Simulation summary

We ran r2SCAN on Mn3PtAu2Sb3 in P3m1 and found that its density of states within about 0.2 eV of the Fermi level is 0.149 states/eV per atom, its spin polarisation near the Fermi level is 91.35 % and its largest spin moment on one atom is 4.343 μB. When Mo3 Ni1 in R-3m is calculated with PBE, the density of states within about 0.4 eV of the Fermi level is 1.349 states/eV per atom. When Ni7 Si4 in P-6m2 (-0.5% biaxial strain in the (0001) plane) is calculated with r2SCAN, the density of states within about 0.4 eV of the Fermi level is 0.452 states/eV per atom. When Co1 Pd1 Si2 in P2_1/m is calculated with optB88-vdW (remark: doubtful: it includes the strain energy of another functional's geometry), the energy of formation is -0.47 eV per atom. When Se4 Sn1 Ti1 in I-4 is calculated with r2SCAN, the energy of formation is -0.71 eV per atom. When ordered Mg0.125Zn0.875O in P3m1 (-3% biaxial strain in the (0001) plane) is calculated with PET-OMAD-S (machine-learned potential), the energy relative to the unstrained cell is 14.39 meV/atom and the mean in-plane stress, positive in tension is -6.576 GPa. When Al1 In1 Mg1 O4 in Imma (-2% uniaxial strain along [001]) is calculated with BLYP, the volume is 12.0 Å³ per atom. We ran LDA on Cu3 Ni3 Sn2 in Pm and found that its density of states within about 0.2 eV of the Fermi level is 0.447 states/eV per atom.